Simulation summary

We ran MACE-MPA-0 (machine-learned potential) on Mg2LaCu (space group #216) and found that its lowest optical phonon frequency at Γ (imaginary shown as negative) is 66.08 cm-1.
We ran optB86b-vdW on Ti2Cr (space group #63) and found that its D(E) averaged from about 0.2 eV below to about 0.2 eV above EF is 1.411 states/eV per atom.